DFT results

Calculations on hexagonal intermetallic PtCo2Cu3 (space group P-6m2) with r²SCAN yield a net magnetic moment μ of 0.62 μ_B/atom. Calculations on monoclinic Al2TeS2 (space group Cc) with DFT-LDA yield a max. Γ phonon freq. (computed cell) of 413.6 cm-1 and a mixing energy relative to Al2Te3 and Al2S3 in the Cc structure of 38.22 meV atom⁻¹.